DFT results

Formula  Symmetry  System  Functional  Lattice constant a [Å]  Lattice constant b [Å]  Lattice constant c [Å]  Mean distance from the doped site to its 6 nearest neighbours [Å]  Change in volume per atom [%]
MnNbO$_{4}$  Cmmm  W dopant on a Nb site, 1 in 6  PBEsol  6.458  6.866  2.963  1.937  -0.288